Calculated properties

Task: estimate the vdW-DF-cx result for Y4ScS4 (I4/m) (remark: doubtful: it includes the strain energy of another functional's geometry).
Answer: heat of formation -1.94 eV/atom

Q: What does r2SCAN+rVV10 give for the (110) surface of Co3Pt4Cu (P4/mmm) (7.6 Å film)?
A: The electron work function is 5.16 eV.

Task: estimate the DD-r2SCANH result for CuBC4N4 (No. 215).
Answer: computed largest gap near EF 6.295 eV and computed energy gap between occupied and unoccupied states 6.295 eV

Task: estimate the mBEEF result for a (110) film of Co4Ni (about 8 Å thick ({210} on the underlying cubic axes)).
Answer: electron work function 4.30 eV

Task: estimate the HSE06 result for the (001) surface of Ca5Pt2 (C2/c) (3.7 Å film).
Answer: computed Eg 0.00 eV

Task: estimate the MS0 result for substitutional Sb on the S site (2-fold site) in a sheet of Sn2S3 (tin sulfide) (on 1 of 18 sublattice sites) (remark: doubtful: it includes the strain energy of another functional's geometry).
Answer: substitution energy 1.52 eV

Task: estimate the HSE06 result for NiV2O6 (nickel vanadium oxide) (No. 15).
Answer: net magnetization 0.22 Bohr magnetons per atom

Q: What does HSE06 give for the (11-20) face of GaAl3P3As (No. 156) (thickness t = 7.8 Å)?
A: The ⟨dNN⟩ is 2.338 Å, the film thickness (nucleus to nucleus) is 6.521 Å and the minimum nearest-neighbour distance is 2.296 Å.

Task: estimate the HISS result for the (11-20) face of MgSnCoF6 (magnesium tin cobalt fluoride) (No. 149) (thickness t = 10.6 Å).
Answer: VBM depth below vacuum 7.64 eV

Q: What does MACE-MPA-0 (machine-learned potential) give for a neutral Cs monovacancy in Cs2LiYI6 (cesium lithium yttrium iodide) (No. 225) (40 atoms per supercell, pure elements as reference)?
A: The defect formation enthalpy ΔHf is 3.10 eV.

Task: estimate the PBEsol result for NaSr4Ta3O12 (sodium strontium tantalum oxide) (No. 229).
Answer: bulk modulus B0 142 GPa

Q: What does r²SCAN give for a neutral Li interstitial in Li2MnF5 (C2/c) (32-atom cell) (remark: doubtful)?
A: The computed largest gap near EF is 1.433 eV.

Task: estimate the LDA result for a neutral P-on-Ag antisite in a sheet of Ag2CdP2S6 (33-atom cell, from the pure elements) (remark: doubtful: it includes the strain energy of another functional's geometry).
Answer: defect formation enthalpy ΔHf 2.05 eV

Q: What does r2SCAN+SOC give for La4Ru4AlGa (C2)?
A: The heat of formation is -0.44 eV/atom.

Task: estimate the PBEsol result for Sr2IrO3 (strontium iridium oxide) (No. 71).
Answer: frequency of the lowest Γ-point optical mode (negative values denote imaginary frequencies) 113.8 cm^-1

Q: What does PBEsol give for intermetallic MnFe3Co10 (No. 6) (remark: doubtful)?
A: The net magnetization is 1.20 Bohr magnetons per atom.